Calculated properties

HISS gives Nb substituting for Hf near the a-HfO₂/a-SiO₂ interface (within a-HfO₂, 0.2 Å beyond interface 2, first shell of 7 O) (remark: one site in one model; the glass itself may hold the carrier; includes a wider rearrangement of the stack; not converged with the cell's size; the same calculation in HSE06 missed its lab check) a Fermi level above the amorphous HfO₂ VBM at which charge states -3 and -4 have equal formation energy of 6.28 eV.